Computed values

Ru2PtNi (#47) by GGA-PBEsol => density of states within about 0.2 eV of the Fermi energy 1.425 states/eV per atom, ⟨v_F⟩ 2.994 10⁵ m/s
NbWS4 (#8) by PBE+D3(BJ) => density of states within about 0.2 eV of the Fermi energy 0.450 states/eV per atom
InBi (F-43m), (110) surface, 14.5 Å film by GGA-PBE (remark: doubtful) => density of states within about 0.2 eV of the Fermi energy 0.052 states/eV per atom
Ba2N (#166) by AM05 => density of states within about 0.2 eV of the Fermi energy 0.617 states/eV per atom, ⟨v_F⟩ 2.936 10⁵ m/s
MoNbAs2 (#164) by r2SCAN+SOC => density of states within about 0.2 eV of the Fermi energy 0.435 states/eV per atom, ⟨v_F⟩ 4.295 10⁵ m/s
hcp Cd (P63/mmc) by GGA-PBE (remark: doubtful) => density of states within about 0.2 eV of the Fermi energy 0.254 states/eV per atom
PdPb2 (101) surface (#140), film thickness 8.9 Å by LDA => density of states within about 0.2 eV of the Fermi energy 0.552 states/eV per atom
NiAs-type VP (P63/mmc) by r²SCAN => density of states within about 0.2 eV of the Fermi energy 0.581 states/eV per atom, ⟨v_F⟩ 2.447 10⁵ m/s